Computed values

When a neutral Pt vacancy in PtAlO4 in I41md (24-atom cell) is calculated with hybrid DFT (HSE06), the density of states N(E) averaged over approximately E_F ± 0.4 eV is 0.369 states/eV per atom.